Computed values

[r²SCAN] SnGe3Si6 (Imm2), +0.75% shear strain between [001] and [010]: elastic strain energy = 0.264 meV atom⁻¹, shear stress τ = 0.514 GPa